Computed values

| Compound | System | Theory | Remark | Activation barrier from the adsorbed reactant [eV] |
|---|---|---|---|---|
| SiH₃Cl* → SiH₂Cl* + H* on δ-Ni₂Si(100) (b < a < c), Ni-terminated, 5.7 Cl nm⁻² precoverage | in-plane cell area 1.05 nm² | rev-vdW-DF2 | this method missed its lab check on clean surfaces' barriers; the layer rearranges into a higher form than its reference, and a lower one may exist; the barrier may be too high, as the path starts above the reactants' lowest state | 0.37 |